Computed values

| crystal | system | functional | remark | result |
|---|---|---|---|---|
| reaction Ni(CH2CHCH2)(Cp)* → Ni(CH2CHCH2)* + (Cp)* on Si-terminated NiSi2(111) precovered with 5.2 H per nm² | supercell area of 1.15 nm² | rev-vdW-DF2 | DFT didn't follow the whole path | Ni-C distance in the transition state (breaking bond) 1.99 Å; magnitude of the transition state's imaginary frequency (rigid slab) 67 cm-1; net Bader charge on the adsorbate in the transition state -0.71 e; zero-point correction to the forward barrier -0.05 eV |
| surface reaction Ni(C2H5)Cl* + H* → NiCl* + C2H6* on the Al-terminated Ni2Al3(10-11) surface | - | rev-vdW-DF2 | the saddle is only one stage's, and another may be higher; DFT didn't follow the whole path | Ni-C distance in the transition state (breaking bond) 2.04 Å; C-H distance in the transition state (forming bond) 1.73 Å; magnitude of the transition state's imaginary frequency (rigid slab) 746 cm-1; net Bader charge on the adsorbate in the transition state -2.36 e; zero-point correction to the forward barrier 0.02 eV |
| reaction NiCp(NO)* → Ni(NO)* + (Cp)* on Ni-terminated δ-Ni2Si(100) (axes b < a < c) precovered with 2.9 N(CH3)2 per nm² | supercell area of 1.05 nm² | rev-vdW-DF2 | the barrier may be too high, as the path starts above the reactants' lowest state; the layer rearranges into a higher form than its reference, and a lower one may exist; a lower path, on which other bonds change too, may exist | Ni-C distance in the transition state (breaking bond) 3.02 Å; magnitude of the transition state's imaginary frequency (rigid slab) 164 cm-1; net Bader charge on the adsorbate in the transition state -0.59 e; zero-point correction to the forward barrier -0.02 eV |